Calculated properties

Li3Te [Pm-3m], on the lattice of Ag3Te; optB86b-vdW; DOS within ~0.2 eV of EF: 0.194 states/eV per atom
AgAu6 [P4/mmm]; r²SCAN; DOS within ~0.2 eV of EF: 0.230 states/eV per atom
Sc4Sb3Se [Pm-3m]; optB88-vdW; DOS within ~0.2 eV of EF: 0.330 states/eV per atom
WHf2VC4 [Pmmm]; GGA-PBEsol; DOS within ~0.2 eV of EF: 0.413 states/eV per atom; arithmetic mean of the Voigt and Reuss shear moduli: 200.4 GPa; Hill Young's modulus EH: 488.3 GPa; νH: 0.218; speed of sound (longitudinal, polycrystalline): 6.732 km s⁻¹; polycrystalline transverse sound velocity: 4.042 km s⁻¹
VTaSi [P4/nmm], on the lattice of HfTaSi; TM (remark: doubtful: the cell isn't fully relaxed); DOS within ~0.2 eV of EF: 0.925 states/eV per atom
Mo2RhCu [Pmmm], on the lattice of Mo2RhPt; HISS; DOS within ~0.2 eV of EF: 0.532 states/eV per atom; mean carrier speed at the Fermi energy: 5.421 10⁵ m/s
SnInMg4 [P4/mmm]; DFT-LDA; DOS within ~0.2 eV of EF: 0.311 states/eV per atom
CrMoV2 [F-43m]; mBEEF; DOS within ~0.2 eV of EF: 0.867 states/eV per atom; mean carrier speed at the Fermi energy: 4.959 10⁵ m/s
BaMgAl [I4/mmm], +1% uniaxial strain along [110]; GGA-PBEsol; DOS within ~0.2 eV of EF: 0.701 states/eV per atom; elastic strain energy: 0.441 meV atom⁻¹; longitudinal stress in uniaxial tension (+) or compression (−): 0.432 GPa
CdNi4Yb [F-43m], -2% biaxial strain in the (111) plane; HISS; DOS within ~0.2 eV of EF: 0.468 states/eV per atom; elastic strain energy: 7.891 meV atom⁻¹; avg. in-plane stress (+ = tension): -4.865 GPa
ZnPd2Ta3 [P4mm]; MGGAC; DOS within ~0.2 eV of EF: 0.691 states/eV per atom
AlMo5 [Cmmm]; r²SCAN-L; DOS within ~0.2 eV of EF: 0.961 states/eV per atom
GeNbSi2C3Sn [Cm]; DFT-LDA; DOS within ~0.2 eV of EF: 0.420 states/eV per atom
Ga3AlCa [I-4m2]; GGA-PBEsol; DOS within ~0.2 eV of EF: 0.260 states/eV per atom; polarization-averaged intraband plasma energy: 5.105 eV; Drude ħω_p (ab-plane component): 5.836 eV; c-axis Drude plasma frequency: 3.171 eV; (ρλ)_avg over directions: 17.02 10⁻¹⁶ Ω m²; product of resistivity and electron mean free path in the ab plane: 13.37 10⁻¹⁶ Ω m²
InPd5 [P-6m2], on the lattice of Ag5In; optB86b-vdW; DOS within ~0.2 eV of EF: 1.840 states/eV per atom
InCo2Hf [Fm-3m]; DFT-LDA; DOS within ~0.2 eV of EF: 0.691 states/eV per atom; mean carrier speed at the Fermi energy: 2.964 10⁵ m/s; spin polarisation of the electronic states near the Fermi level: 16.12 %; maximum atom-resolved spin moment: 0.454 μB
Pd2ZrAg [P4/mmm]; v2-sregTM; DOS within ~0.2 eV of EF: 0.363 states/eV per atom; mean carrier speed at the Fermi energy: 5.495 10⁵ m/s
NiPd2RuGe2 [P-4m2], +1.5% uniaxial strain along [001]; r²SCAN+rVV10; DOS within ~0.2 eV of EF: 0.737 states/eV per atom; elastic strain energy: 1.609 meV atom⁻¹; longitudinal stress in uniaxial tension (+) or compression (−): 2.301 GPa
Ga3AgSr2 [Pmm2]; optB88-vdW (remark: doubtful: it relaxed to a cell whose proportions differ from the given one's by over 8%); DOS within ~0.2 eV of EF: 0.572 states/eV per atom
MoTiTaP3 [R3]; DFT-LDA; DOS within ~0.2 eV of EF: 0.175 states/eV per atom
NiFe4Cr [F-43m]; r²SCAN; DOS within ~0.2 eV of EF: 0.769 states/eV per atom; spin polarisation of the electronic states near the Fermi level: -33.22 %; maximum atom-resolved spin moment: 3.344 μB
MoTa4 [R-3m]; r²SCAN; DOS within ~0.2 eV of EF: 1.036 states/eV per atom
B19 PtMo; r²SCAN+SOC; DOS within ~0.2 eV of EF: 0.650 states/eV per atom; mean carrier speed at the Fermi energy: 3.827 10⁵ m/s
MoZrN [P4/nmm], -1% uniaxial strain along [110]; r²SCAN; DOS within ~0.2 eV of EF: 0.398 states/eV per atom; polarization-averaged intraband plasma energy: 4.971 eV; (ρλ)_avg over directions: 12.26 10⁻¹⁶ Ω m²; elastic strain energy: 1.739 meV atom⁻¹; longitudinal stress in uniaxial tension (+) or compression (−): -4.252 GPa